Calculated properties

* trigonal Mg$_{9}$(CN$_{2}$)$_{7}$(OH)$_{2}$F$_{2}$(0001) slab (P$\bar{3}$m1, #164): DD-RSH-CAM, as a correction to r2SCAN+rVV10 ionisation energy of the most stable surface (DD-RSH-CAM) 3.99 eV, electron affinity (EA) from the DD-RSH-CAM hybrid functional 0.83 eV
* Cs3TlPb4O6 (P21/m), (100) surface: DD-RSH-CAM, as a correction to r2SCAN (remark: about 1.0 eV less on a face of like energy) ionisation energy of the most stable surface (DD-RSH-CAM) 5.38 eV, electron affinity (EA) from the DD-RSH-CAM hybrid functional 1.14 eV
* cubic K$_{2}$Pb$_{2}$O$_{3}$(301) slab (I2$_{1}$3, #199): DD-RSH-CAM, as a correction to r2SCAN ionisation energy of the most stable surface (DD-RSH-CAM) 3.55 eV, electron affinity (EA) from the DD-RSH-CAM hybrid functional 0.54 eV
* SrCa3N2F2 (P2/c), (010) surface: DD-RSH-CAM, as a correction to r2SCAN ionisation energy of the most stable surface (DD-RSH-CAM) 2.44 eV, electron affinity (EA) from the DD-RSH-CAM hybrid functional -1.27 eV
* hexagonal Si$_{3}$AsN$_{3}$(10$\bar{1}$0) slab (P6$_{3}$mc, #186): DD-RSH-CAM, as a correction to r2SCAN ionisation energy of the most stable surface (DD-RSH-CAM) 6.48 eV, electron affinity (EA) from the DD-RSH-CAM hybrid functional 3.09 eV
* orthorhombic Ba(N$_{3}$)$_{2}$(110) slab (Fddd, #70): DD-RSH-CAM, as a correction to r2SCAN ionisation energy of the most stable surface (DD-RSH-CAM) 8.07 eV, electron affinity (EA) from the DD-RSH-CAM hybrid functional 1.19 eV